crystal, space group, theory, remark, formation energy [eV/atom]
LaIrGe3, "I4mm, No. 107", DFT (PBE), -, -0.7
Si2GeN4, "P21/m, No. 11", revPBE+D3(BJ), -, -0.8
Na2HF, P4/mmm, SevenNet-l3i5+D3(BJ) (machine-learned potential), -, -1.5
Cs4Si2As3P, "Cm, No. 8", MACE-MPA-0 (machine-learned potential), -, -0.5
YCu2, Imma, DFT (PBEsol), -, -0.3
CeRh2P2, "P4/nmm, No. 129", MS2, doubtful: it includes the strain energy of another functional's geometry, -1.0
Sn3PbGe4Si4, "P1, No. 1", DFT (PBE), doubtful: it includes the strain energy of another functional's geometry, 0.1
In3AlGa2Zn3O12, "Cm, No. 8", DFT (PBEsol), doubtful: it includes the strain energy of another functional's geometry, -1.8